Calculated properties

[HSE06] Ca3IrAl3Si2, thin (10-10)-oriented layer, ~12 Å thick, indexed on the ordered crystal's axes: theoretical E_gap = 0.00 eV
[r2SCAN+D3(BJ)] BiSeI (Pnma): theoretical E_gap = 1.87 eV; vs measured: optical gap 1.3 eV (light polarised E parallel to c)
[rSCAN] PbTaNbV2O11 (R3m): theoretical E_gap = 2.92 eV
[optB88-vdW] Zr3TaSe8 (C2/m), freestanding sheet, 2L: theoretical E_gap = 0.00 eV
[HSE06+D3] HfZrS2Se2 (P21/m), freestanding sheet, 4L (remark: doubtful: the k-points may have missed a band edge, or a crossing of bands): theoretical E_gap = 1.40 eV
[HSE06] CaPtZn3(110) (Cmcm), slab thickness = 20.5 Å: theoretical E_gap = 0.00 eV
[HSE06] SnF3 (Fm-3m): theoretical E_gap = 4.33 eV
[DD-RSH-CAM] Sr2MgS2Br2 (I4/mmm): theoretical E_gap = 4.32 eV
[HISS] Ag2ZnF5(110) (Cmcm), slab thickness = 8.0 Å: theoretical E_gap = 0.17 eV
[PBEsol] Zr4TiSn3O16 (Pmm2): theoretical E_gap = 1.88 eV
[DD-RSH-CAM] Bi4S3O3 (Cc): theoretical E_gap = 2.03 eV
[SCAN+rVV10] Zr2IrPtSi2 (Pmn21): theoretical E_gap = 0.00 eV
[HSE06] MgPd2Zn5 (C2/m): theoretical E_gap = 0.00 eV
[r2SCAN+D3(BJ)] SrN(001) (C2/m), slab thickness = 19.9 Å: theoretical E_gap = 0.00 eV
[PBEsol] SrCaSi(110) (F-43m), slab thickness = 12.9 Å: theoretical E_gap = 0.28 eV
[r2SCAN] MoRu4Al3(100) (I4/mmm), slab thickness = 8.5 Å: theoretical E_gap = 0.00 eV